Computed values

Within r²SCAN+D3(BJ), a neutral Al vacancy (5-fold site) in Y4Al4O11 (Pm) (38-atom cell) is found to have a net spin magnetisation per cell of 1 μB and a maximum atom-resolved spin moment of 0.037 μB. Within mBEEF, a Ge$_\text{Sb}$ center (site 2 of 3) in Al$_{2}$Ga$_{5}$P$_{4}$Sb$_{3}$ (Cm) (site fraction 1/9) (remark: doubtful) is found to have a net spin magnetisation per cell of 0.245 μB and a maximum atom-resolved spin moment of 0.038 μB. Bi substituting for Ge in MnGeO3 (C2/c) (1 in 8) was studied in r²SCAN (remark: not the ground state), where its net spin magnetisation per cell equals 39 μB and its maximum atom-resolved spin moment equals 4.365 μB. An Au$_\text{Si}$ center in SiN$_{2}$ (Pa-3) (site fraction 1/8) was studied in GGA-PBEsol, where its net spin magnetisation per cell equals 0.999 μB and its maximum atom-resolved spin moment equals 0.343 μB. A neutral O vacancy (4-fold site) in BaNiSe2O8 (R-3) (36-atom cell) was studied in SOGGA11, where its net spin magnetisation per cell equals 6 μB and its maximum atom-resolved spin moment equals 1.630 μB. Cl substituting for Te (site 3 of 3) in Hg5SSeTe3 (Cm) (1 in 9) was studied in HSE (remark: doubtful), where its net spin magnetisation per cell equals 0.000 μB and its maximum atom-resolved spin moment equals 0.000 μB. A Si$_\text{As}$ center in ordered AlP$_{0.75}$As$_{0.25}$ (P3m1) (site fraction 1/4) was studied in r²SCAN+rVV10 (remark: doubtful: the moment doesn't fit the electron count, so bands are partly filled on this k-mesh), where its net spin magnetisation per cell equals 0.556 μB and its maximum atom-resolved spin moment equals 0.098 μB. A Va$_\text{P}^{×}$ center in MgBaPF (P4/nmm) (supercell size: 64 atoms) was studied in GGA-PBEsol (remark: doubtful), where its net spin magnetisation per cell equals 0.500 μB and its maximum atom-resolved spin moment equals 0.013 μB. The point defect Au_Ru in URuGa5 (P4/mmm, tetragonal) (x_Au = 25%) was studied in GGA-PBEsol (remark: not the ground state; doubtful: the cells may be in different spin or electronic states, so their differences needn't come from the stated change), where its net spin magnetisation per cell equals 0.006 μB. A Ti$_\text{Zn}$ center in spinel zinc gallium oxide (Fd-3m) (25% Ti-doped) was studied in MS0 (remark: doubtful: the moment doesn't fit the electron count, so bands are partly filled on this k-mesh), where its net spin magnetisation per cell equals 1.708 μB and its maximum atom-resolved spin moment equals 1.487 μB. An Au$_\text{Ti}$ center in LiNbO3-type magnesium titanium trioxide (R3c) (site fraction 1/8) was studied in LAK, where its net spin magnetisation per cell equals 1 μB and its maximum atom-resolved spin moment equals 0.417 μB. Within GGA-PBEsol, a Va$_\text{Mg}^{×}$ center in Mg$_{2}$K$_{2}$Si$_{2}$O$_{7}$ (P-31m) (supercell size: 39 atoms) is found to have a net spin magnetisation per cell of 2 μB and a maximum atom-resolved spin moment of 0.195 μB.